Q: What does r2SCAN+rVV10 give for HoInTe2 (R-3m)?
A: The bulk modulus is 34 GPa.

Task: estimate the r2SCAN result for cubic Co2NbSn.
Answer: magnetic moment 0.75 μB per atom
In the lab, it shows a saturation moment per atom of 0.172 μB.

Task: estimate the r2SCAN result for the (010) surface of epsilon-Cu3Sn (Cmcm).
Answer: work function 4.55 eV

Q: What does HSE06 give for Cs3K2Mg4F13 (I4/mmm)?
A: The computed band gap is 8.66 eV.